Computed values

1. monoclinic SrCd₂Sn₂ (No. 11): DFT-PBEsol calculated bandgap energy 0.00 eV
2. rhombohedral Cd₃Be₂Se₄Te (No. 160): HISS calculated bandgap energy 1.25 eV
3. cubic Kr (No. 225), under 2 GPa: mBEEF calculated bandgap energy 8.73 eV; vs observed: Kr (solid, Fm-3m) at ambient pressure: band gap = 11.62 eV (4.2 K, exciton absorption series limit)
4. K2SnI6 (P21/c): r2SCAN+D3(BJ) calculated bandgap energy 1.15 eV
5. orthorhombic C₃Si (No. 51), +1.5% equibiaxial strain in (001): r2SCANh calculated bandgap energy 1.62 eV
6. tetragonal LiAlO₂ (No. 122): DFT-HSE06 calculated bandgap energy 6.99 eV
7. tetragonal IrRhZnAl (No. 131): DFT-r2SCAN calculated bandgap energy 0.00 eV
8. monoclinic NbW₂Mo₈ (No. 12), (010)-plane biaxial strain: -2.4%, cell clamped out of plane: HSE03 calculated bandgap energy 0.00 eV
9. tetragonal V₈Pt (No. 139): DFT-r2SCAN calculated bandgap energy 0.00 eV
10. trigonal Mo₃S₅Se (No. 156): TASK calculated bandgap energy 0.64 eV
11. tetragonal Sc₄WMn₅ (No. 123), spin polarization neglected: DFT-PBEsol calculated bandgap energy 0.00 eV
12. tetragonal In₄PAsSb₂ (No. 115): revPBE0 calculated bandgap energy 0.79 eV